Computed values

At the DFT (r2SCAN) level, the (001) face of calcium carbonate in P$\bar{1}$ (O termination above O and CaC) shows a surface energy σ of 0.42 J/m^2. Measurements on CaCO3 (R-3c) find a surface energy of 0.23 J/m² (single crystal, 298 K).
At the DFT (r2SCAN) level, the (101) face of Cu$_2$GaAlSe$_4$ in I$\bar{4}$ (Cu termination above Se, Cu, Se and Ga, from the bulk band edges) shows an ionisation energy of 5.06 eV.
At the DFT (r2SCAN) level, the (100) face of YbNi$_4$Au in F$\bar{4}$3m (half a layer of Au termination above 2 Ni) shows a work function Φ of 4.65 eV.
At the r²SCAN with HSE06 band edges level, V$_\text{Si}$ in HP2-silicon disulfide in P2$_1$/c (4e (0.06, 0.14, 0.34), under optimal growth conditions for forming this defect) shows a midgap formation energy of 2.02 eV.